Calculated properties

monoclinic K3TlIn2Cl6 [C2/m] by r²SCAN+rVV10 → electron effective mass along the b axis 0.45 m_e, conduction-band effective mass at 23° from [101] 0.46 m_e, conduction-band effective mass at 19° from [10−1] 0.66 m_e
monoclinic Pb4EuSb3O13 [Cm] by r2SCAN → effective mass mn* for electrons 8° away from the a axis 42 m_e